DFT results

Crystal & Space group & System & Functional & Result \\
\hline
In3Al2P2Bi3 & No. 160 & on the lattice of In3Al2P2Sb3 & HISS & density of states N(E) averaged over approximately EF ± 0.2 eV 0.029 states/eV per atom \\
NaInSiF6 & No. 149 & - & r2SCAN meta-GGA & effective mass of electrons 0.92 mₑ \\